Within r2SCAN on HSE06 geometries, an oxygen divacancy in monoclinic HfO2 (charge -3, spin 1/2, on the O site with 4 Hf at a mean 2.20 Å and the O site with 4 Hf at a mean 2.20 Å, about Ci symmetry, nucleus: O with 3 Hf at 2.03 to 2.15 Å, 3.58 Å from the atom with the most spin, mean of 2 alike) (remark: in a test radical the isotropic part was over 25% off the all-electron value) is found to have an isotropic ¹⁷O hyperfine coupling a of -3.68 MHz and an axial ¹⁷O hyperfine coupling b (A∥ = a + 2b) of -0.69 MHz.

A scandium-for-silicon substitution in alpha-quartz SiO2 (charge +1, spin 1, about C1 symmetry, nucleus: O with 2 Si at 1.61 Å, 2.57 Å from the atom with the most spin) was studied in HSE06 (remark: a lower, rearranged state exists), where its isotropic ¹⁷O hyperfine coupling a equals -9.27 MHz, its axial ¹⁷O hyperfine coupling b (A∥ = a + 2b) equals -2.45 MHz, its quadrupole coupling eQVzz/h of ¹⁷O equals -5.35 MHz, its field-gradient asymmetry η equals 0.27, its net spin on the atom (in its Voronoi cell) equals 0.026 electrons and its net s spin on the atom (in its PAW sphere) equals 0.002 electrons.